Crystal, Space group, Theory, Plasma energy ħω_p [eV], rms band velocity at the Fermi level [×10⁵ m/s], ρλ [×10⁻¹⁶ Ω m²], Lowest plasma frequency ωp [eV], Largest intraband plasma frequency [eV], Best-axis ρλ [×10⁻¹⁶ Ω m²]
ErNi10Si2, "P4/nmm, no. 129", r2SCAN, 2.94, 2.22, 14.7, 2.69, 3.06, 13.8